First-principles data

Formula & Case & Theory & Remark & Segregation energy from an interstitial site in bulk Ru (negative if bound) (most stable site) [eV] \\
\hline
B-segregated Ru(0001)/wz-AlN(000-1) coincidence interface, N-terminated & one solute atom per 0.76 nm², matched at 4:3 surface cells, rotated by 30°, AlN strained by 0.5% and 0.5% & GGA-PBEsol & not checked against measurements; an idealized interface, with no sites tried inside the AlN & -0.72 \\